spessartine (Mn3Al2Si3O12) was studied in r2SCAN+U, where its ρ equals 4.19 g/cm3 and its E_compound − E_competing phases equals -19 meV atom⁻¹. In the lab, it shows a density of 4.19 g/cm³ (spessartine garnet).
a Th2NiP2(10-10) slab (space group P63/mmc) (without spin polarization) was studied in r²SCAN, where its specific surface energy equals 1.6 J m-2.
Mg2Fe2Tc2O9 (space group P-3c1) was studied in HSE06, where its computed Eg equals 2.7 eV.
Hf2Ti3Co8Sn3 (space group Pm-3m) was studied in r²SCAN, where its ρ equals 9.57 g/cm3, its E_compound − E_competing phases equals 30 meV atom⁻¹, its atomization energy per atom equals 5.01 eV atom⁻¹ and its DOS at EF equals 0.25 per eV per atom.
CuV2S4 (space group F-43m) was studied in r²SCAN, where its largest site-resolved magnetic moment equals 1.44 μB, its magnetisation μ0M equals 0.29 T and its energy by which FM order is favored over the best competing order equals 17 meV per magnetic atom.
Ta2Mn3Co (space group P63/mmc) was studied in r²SCAN, where its bulk modulus B0 equals 165 GPa.
Within GGA-PBEsol, a Ti3V2N5(10-13) slab (space group P63/mmc) is found to have a specific surface energy of 2.2 J m-2.
Within r²SCAN, Ta2Zn4N (space group P2/m) is found to have a formation enthalpy of -0.4 eV atom⁻¹.
FeTiSnO6 (space group P21/c) was studied in r2SCAN+U+rVV10, where its magnetic moment equals 0.1 μ_B/atom.
Within r2SCAN+rVV10, Te2SO3 (space group P21) is found to have a magnetic moment of 0.0 μ_B/atom.
Within r2SCAN+U, NaV4O8 (space group C2/m) (element: Na) is found to have a mean Na extraction potential from full to zero Na content of 2.59 V.
Within r2SCAN+U, FeMoF6 (space group R-3) is found to have a largest site-resolved magnetic moment of 4.07 μB, a magnetisation μ0M of 0.22 T and an energy by which FM order is favored over the best competing order of -87 meV per magnetic atom.